| Formula | System | Functional | Remark | Lowest temperature of the ALD window (scanned from 50 to 400 °C) [°C] |
|---|---|---|---|---|
| ABC-type thermal ALD of Cu on Cu(111) (A = Cu(acac)2, B = O3, C = H2) | doses: 10 Pa for 2 s then 100 Pa for 10 s then 100 Pa for 10 s, with 5 s purges, acac: acetylacetonate | a mean-field microkinetic model on rev-vdW-DF2 (worse than guessing on published processes) | this model missed its lab check; the precursor already loosens a ligand as it lands; the model has no sink for the precursor's carbon, so any that stays limits growth; saturation is unsure, as dense layers rebuild the surface; the precursor may go on decomposing, so the real window may end far lower; the film may be impure | 75 |